compound; space group; case; functional; calculated band gap [eV]
matlockite-type SrFCl; -; -; GW (G0W0 from PBE); 8.74
monoclinic GeSi7; Pm, No. 6; +2.4% uniaxial deformation along [001]; B3PW91; 1.20